Simulation summary

- AlSnAsO4 in Pbam, orthorhombic: r2SCAN+rVV10 magnetic moment 0.00 Bohr magnetons per atom